Calculated properties

* tetragonal Nb4N3 (I4/mmm), point defect Y_Nb, lowest-energy inequivalent site: r²SCAN Bader charge on Y 1.72 e, atomic magnetic moment of yttrium 0 μB, Ω_rel 6.4 Å³, d_min(Y-N) 2.28 Å